Computed values

- gaseous GaFBr, name: bromofluorogallium: binary-encounter-Bethe (BEB) theory on Hartree-Fock orbitals with an ωB97M-V threshold (remark: not checked against measurements) total electron-impact ionization cross section Q_ion(70 eV) 7.42 Å², total electron-impact ionization cross section Q_ion(100 eV) 7.28 Å², total electron-impact ionization cross section Q_ion(200 eV) 5.99 Å², total electron-impact ionization cross section Q_ion(500 eV) 3.75 Å², total electron-impact ionization cross section Q_ion(1000 eV) 2.37 Å²
- one Mg atom on free-standing monolayer h-BN with a four-atom hole (one B and its three neighbours), where it lands, in a periodic sheet of 68 atoms: r2SCAN+rVV10 HOMO level, with the atom-side vacuum level as zero -4.41 eV, lowest unoccupied level relative to vacuum on the atom side -2.56 eV
- gaseous Si(NMe2)3(OiPr)⁺, doublet, cation of: tris(dimethylamino)(isopropoxy)silane: ωB97X-D3(BJ) zero-point vibrational energy (ZPVE) 9.531 eV
- gas-phase dissociation FeCpCl → FeCl + Cp: B2GP-PLYP-D3(BJ)//ωB97X-D3(BJ) (remark: not checked against measurements; a ground state's spin is unsure) energy required to break the bond at T = 0 K 3.78 eV
- gas-phase insertion pathway from HfF4 + SiH2 to Hf(SiH2F)F3: transition-state theory with Eckart tunneling on r2SCAN-D4//ωB97X-D3(BJ) (remark: the same calculation in ωB97M-V missed its lab check on rates; in ωB97M-V at 300 °C it's limited by collisions, so only an upper bound; overstated, as the saddle lies below the reactants; may be far slower at low pressure) log₁₀[k_∞(100 °C)/(cm³ molec⁻¹ s⁻¹)] -9.4, log₁₀[k_∞(200 °C)/(cm³ molec⁻¹ s⁻¹)] -9.3, log₁₀[k_∞(300 °C)/(cm³ molec⁻¹ s⁻¹)] -9.3, log₁₀[k_∞(400 °C)/(cm³ molec⁻¹ s⁻¹)] -9.2
- amorphous HfO2 surface with an OH density of 6.7 nm⁻², reaction O-H* + HfI4 → O-HfI3* + HI at a full inhibitor layer of bis(dimethylamino)dimethylsilane (bound by SiMe2(NMe2)2 + H* → SiC4H12N* + C2H7N; 1.7 per nm²), less one molecule per cell,, 10 Pa gas pressure, 1.19 nm² cell: transition-state theory on ωB97M-V//r2SCAN+rVV10 (remark: not checked against measurements; from a constrained structure, not a true saddle; one patch of a glass that a learned potential made; the top may be a constrained point on the way into the layer; with estimated vibrations) Arrhenius activation energy of the reaction from the adsorbed state at 250 °C 0.22 eV, log10 of the surface reaction rate constant relative to the adsorbed state, k in s⁻¹, T = 250 °C 11.4, log10 of the reactive sticking probability at 250 °C 0.0
- chlorine at the coincidence-lattice interface of copper (111) with the titanium-terminated (111) face of TiN, solute coverage 1 atom per 0.66 nm², 4:3 coincidence cell, 30° rotation, TiN strained -2.4% and -2.4%: RPBE (remark: not checked against measurements; an idealized interface, with no sites tried inside the TiN) energy change on moving the solute from a substitutional site in bulk Cu to the most stable segregation site -1.01 eV
- the aqueous conversion of [Hf(HO2)2(O2)(OH)2]²⁻ (distorted pentagonal bipyramidal, singlet, ligand bound by 4 O and 1 OH, protonated at O and coordinated O) to [Hf(HO2)(O2)2(OH)]²⁻ (pentagonal bipyramidal, singlet, ligand bound by 5 O and 1 OH, protonated at coordinated O), balanced by liquid water; ligand, in any protonation state: peroxide: ωB97M-V/SMD//B3LYP-D4 with no outer waters (remark: not checked against measurements) ΔG⦵ at 25 °C -0.3 kJ mol⁻¹
- single Co atom on unsupported pristine single-layer graphene at 6% equibiaxial tensile strain: rev-vdW-DF2 on r2SCAN+rVV10 geometries (remark: the same calculation in r2SCAN+rVV10 missed its lab check) binding energy at the global-minimum site with respect to the free atom, positive if bound 1.77 eV, saddle-point energy for permeation relative to the free atom 0.78 eV
- polar orthorhombic (Pca21) HfO2 with Nd on 6.25% of the cation sites and compensating vacancies on 1.56% of the O sites, zero external stress, single Hf30Nd2O63 SQS cell, lowest-lying free (unconstrained) switching path found, 32-f.u. cell: r²SCAN (remark: not checked against measurements) polarisation switching barrier 52.0 meV per formula unit
- a free-standing (11-20) film of 6 cation layers cut from α (corundum, R-3c) Al2O3, indexed on a 4.8 × 4.8 × 13.0 Å cell, with 2 HCl taken up on each face per 36 Å² cell: r2SCAN+rVV10 (remark: not checked against measurements; sensitive to the arrangement of H; the k-mesh can miss a band edge) ionisation energy (mean of both faces) 7.81 eV, EA (average of both surfaces) 2.34 eV, calculated energy band gap (counting any surface states) 5.47 eV
- Hf0.5Zr0.5O2 (polar orthorhombic, Pca2_1) co-doped with Y on 12.5% and Ge on 6.25% of cation sites, with charge-compensating vacancies on 3.12% of the O sublattice, zero stress, one Hf13Zr13Y4Ge2O62 special quasirandom structure (SQS): HSE06 (remark: not checked against measurements) Hill average of the bulk modulus, K_H 181 GPa, shear modulus (Voigt–Reuss–Hill average) 86 GPa
- hydrogenated amorphous carbon (a-C:H) with 36% H (modelled as C96H54), one NH3 molecule: rev-vdW-DF2 on r2SCAN+rVV10 geometries (remark: not checked against measurements; the glass is a bond-switching model; for the intact gas, which may also react with the glass) energy barrier for permeation from the gas phase to the highest saddle point on the most favourable path through the glass, median across 5 simulation cells 1.63 eV, diffusion energy barrier ΔE_diff (top of the easiest pathway through the glass, with the lowest-energy site as zero), median value for 5 cells 1.97 eV
- Si(100)-(2×1) with two Cl atoms per dimer, one at each end, C atom (in C6H10; bonded to 2 H and 2 C; one of 2 alike) of reacted 3-hexyne (turned into C6H10Cl (with Cl from the slab, on Si)), surface coverage 0.85 nm⁻²: r2SCAN ΔSCF on r2SCAN+rVV10 geometries (remark: not checked against measurements; other products may be lower) core-level C 1s binding-energy shift (relative to C bonded to 2 H and 2 C in gaseous hexyne) -1.23 eV, initial-state part of the C 1s shift (relative to C bonded to 2 H and 2 C in gaseous hexyne) 0.63 eV, final-state (screening) part of the C 1s shift (relative to C bonded to 2 H and 2 C in gaseous hexyne) -1.86 eV
- SiC (P63mc), P on C's site at the quadruple Shockley stacking fault (4,4) on (0001), 4H polytype, Zhdanov numbers counted towards the Si face, charge +1, relative to its cubic site in the bulk on the polar fault's lower-energy side: r2SCAN (VASP) (remark: not checked against measurements; uncertain by about 0.01 eV from the potential step across the fault) site energy at 0.9 Å from the fault center toward the cation face (hexagonal stacking) 0.143 eV, relative energy of the site in a cubic-stacked layer 1.6 Å from the fault centre towards the anion-terminated face 0.159 eV, E_seg (cubic stacking, 3.5 Å from the fault midplane toward the cation face) 0.134 eV, relative energy of the site in a cubic-stacked layer 4.1 Å from the fault centre towards the anion-terminated face 0.098 eV, site energy E_site in hexagonal (ABA) stacking at a distance of 14.2 Å from the central plane of the fault in the anion-face direction 0.012 eV
- TiSi2 (Cmcm), H migration by the interstitial mechanism, no tunneling, in the fastest direction, along [100]: RPBE + harmonic transition-state theory on rescaled r2SCAN geometries and vibrations (remark: not checked against measurements; most of the impurity would be trapped at vacancies, so a measured diffusivity would be lower) base-10 logarithm of the diffusivity D (m²/s) at 100 °C -9.2, base-10 logarithm of the diffusivity D (m²/s) at 400 °C -7.8, base-10 logarithm of the diffusivity D (m²/s) at 800 °C -7.3, apparent activation energy of the diffusion coefficient at 400 °C 0.21 eV, base-10 logarithm of the Arrhenius prefactor for diffusion in m²/s at 400 °C -6.3
- uncovered Mo(110) surface, reaction GaMe3 → GaMe2* + Me* (dissociative adsorption), cell cross-section 1.12 nm² parallel to the surface: rev-vdW-DF2//r2SCAN+rVV10 (remark: r2SCAN+rVV10 missed its lab check on barriers) activation barrier relative to the adsorbed state 0.09 eV, E_TS relative to separated reactants -1.56 eV, activation energy of the reverse reaction 0.96 eV
- amorphous SiO2 surface with an OH density of 4.1 nm⁻², reaction C11H19O2* + H* → Hthd at a full inhibitor layer of 2,2,6,6-tetramethyl-3,5-heptanedione (enol) (bound by Hthd + OH* → C11H19O2* + H2O; 1.4 per nm²), cell footprint 1.45 nm²: transition-state theory on r2SCAN+rVV10 (remark: this method missed its lab check on layers' densities and losses; one patch of a glass that a learned potential made; the reference surface relaxed to a lower form; the slab has a lower form) Arrhenius activation energy E_a,f of the forward step, T = 250 °C 2.47 eV, common logarithm of the preexponential factor (in s⁻¹) of the forward rate constant at 250 °C 13.1, log10 of the forward rate constant in s⁻¹ at 250 °C -10.6, log10(k_rev/s⁻¹) at 250 °C 10.7, E_a,des of the gaseous product at 250 °C (Arrhenius) 1.00 eV, log10 of the pre-exponential of the product desorption step in s⁻¹ at 250 °C 17.5
- low-density a-InGaZnO4 model with ρ = 5.24 g·cm⁻³, O atom (bonded to 2 In and 2 Zn at 1.96 to 2.21 Å), undefected host, quenched structure no. 2: HSE06 on r2SCAN geometries (remark: such values missed their lab check; a learned potential made the glass) ¹⁷O quadrupole coupling constant (C_Q) -1.94 MHz
- dissociation of adsorbed CH3N into adsorbed CH2N and an adsorbed H atom on Si-terminated MnP-type RhSi(011) (axes b < a < c): RPBE//rev-vdW-DF2 (remark: not checked against measurements) energy of reaction with all species adsorbed separately -0.26 eV
- gas-phase reaction Ta(NMe2)5 → TaH(NMe2)4 + MeN=CH2: transition-state theory on PBE0-D3(BJ) (remark: not checked against measurements; the saddle lies below the separated products) decadic logarithm of k∞ in s⁻¹ at a temperature of 200 °C -4.7, decadic logarithm of k∞ in s⁻¹ at a temperature of 300 °C -1.5, decadic logarithm of k∞ in s⁻¹ at a temperature of 400 °C 0.7
- amorphous In-Ga-Zn oxide (In:Ga:Zn = 1:2:1), O atom (neighbours Ga at 1.83 Å (which has 3 O), Ga at 1.87 Å (4 O), Zn at 2.02 Å (4 O); 3.07 Å from the defect) at an O vacancy (charge +1; the missing O was bonded to 3 Ga; nearest metals Ga at 1.7 Å, Ga at 1.9 Å, Ga at 2.6 Å, Ga at 3.4 Å and Zn at 3.4 Å): LAK on r2SCAN geometries (remark: a learned potential made the glass; this form is never the stable one in HSE06) atomic s spin population ρ_s in the PAW sphere 0.004 electrons, on-site p spin magnetisation within the PAW radius 0.075 electrons
- gaseous ZrH3⁺, singlet, cation of: zirconium trihydride: ωB97X-D3(BJ) distance between the central Zr atom and a coordinating H atom 1.785 Å, H–Zr–H angle 107 deg
- MoOCl2_ads → MoOCl_ads + Cl_ads on silicon-terminated Mo3Si(110): rev-vdW-DF2 (remark: this method missed its lab check; the saddle is mainly another motion than the bond's breaking) reaction barrier measured from the adsorbed reactant 0.13 eV
- amorphous In-Zn mixed oxide with a molar In-to-Zn ratio of 1:3, Zn atom (neighbours O at 1.91, 1.97, 2.04 and 2.41 Å; H at 1.81 Å; nearest metal Zn at 2.83 Å; 1.81 Å from the defect) at an O vacancy holding two H (charge +1; as two H on metals; the missing O was bonded to 1 In and 3 Zn; nearest metals In at 1.9 Å, Zn at 2.1 Å, Zn at 2.2 Å, Zn at 2.4 Å and In at 3.3 Å): r²SCAN (remark: a learned potential made the glass; the structure isn't a minimum in HSE06; the isotropic part lacks core polarization; this form is never the stable one in HSE06) isotropic part of the ⁶⁷Zn hyperfine interaction -53.9 MHz, smallest-magnitude principal value of the ⁶⁷Zn hyperfine tensor -42.8 MHz, principal ⁶⁷Zn HFCC (middle in magnitude) -51.7 MHz, zinc-67 principal hyperfine parameter A of largest magnitude -67.3 MHz
- fluorinated monoclinic ZrO2(-111), with 18.0 F per nm², etch step *ZrF4 + HCl(g) → *ZrF4-Cl + H (on 1 O) (HCl splitting its H-Cl bond), at a site with one Zr that starts bonded to O at 1.97, O at 1.99, O at 2.24, F at 2.02, F at 2.07, F at 2.16 and F at 2.36 Å, 1.33 nm² cell: r2SCAN+rVV10 (remark: the saddle may be that of another motion; the surface is metastable, as it has a lower form; charges from the smooth valence density) Bader charge on the reacting Zr in the TS 2.71 e, Bader charge on the reacting O in the TS -1.38 e, Bader charge on the reacting Cl in the TS -0.58 e, Bader charge on the reacting H in the TS 0.72 e
- gaseous CBr2, name: dibromomethylene: binary-encounter-Bethe (BEB) theory on Hartree-Fock orbitals with an ωB97M-V threshold (remark: not checked against measurements) total electron-impact ionization cross section Q_ion(70 eV) 9.52 Å², total electron-impact ionization cross section Q_ion(100 eV) 8.99 Å², total electron-impact ionization cross section Q_ion(200 eV) 6.82 Å², total electron-impact ionization cross section Q_ion(500 eV) 3.86 Å², total electron-impact ionization cross section Q_ion(1000 eV) 2.30 Å²
- Ir(111) (clean surface), adsorbed product of the step H2 → H* + H* (H2 dissociates at a bond to H), surface coverage 0.98 nm⁻²: r2SCAN on r2SCAN+rVV10 geometries (remark: the product may have lower forms) work function Φ of the adsorbate/substrate system 5.57 eV
- the transition state of the gas-phase protolysis WO2Cl2 + N2H4 → WO2(NH2NH)Cl + HCl, singlet path: ωB97X-D3(BJ) distance between the H and Cl atoms of the bond being made 1.44 Å, Mayer bond order (MBO) of the H–Cl bond being formed 0.68
- Hf (#194), shear displacement of 1/3[1-100] across the (0001) slip plane, ε_zz = +3% (z ∥ plane normal), enthalpy at the corresponding fixed σ_zz: PBEsol on r2SCAN geometries (remark: not checked against measurements) unstable stacking fault energy γ_usf with relaxation only normal to the slip plane 383 mJ/m², generalised stacking fault energy at complete slip, with relaxation restricted to the normal direction 281 mJ/m²
- aqueous [Fe(C6H5O)(H2O)5]²⁺ ion, octahedral, sextet, ligand bound by 1 phenolic O; ligand, in any protonation state: phenolate: B3LYP-D4/C-PCM with no outer waters (remark: a ligand is largely a radical, so the oxidation state is only formal) max. harmonic vib. freq. 3819 cm-1
- gaseous RuH2(CO)4, name: tetracarbonyldihydridoruthenium: binary-encounter-Bethe (BEB) theory on Hartree-Fock orbitals with an ωB97M-V threshold (remark: not checked against measurements; Hartree-Fock's electronic state may differ from DFT's) maximum total electron-impact ionization cross section 15.3 Å², electron impact energy at maximum σ_ion 93 eV